DFT results

| Compound | System | Functional | Magnetic ions' share of the states at the poorer edge of the gap by DMFT, taken as 0 if there is no gap or a wide band sets it [%] |
|---|---|---|---|
| Heusler Fe2TiGa | j: 1.0, double counting: fixed, bands: pbesol, kelvin: 600 | PBEsol+DMFT at 600 K with J = 1 eV and a fixed double counting | 0.00 |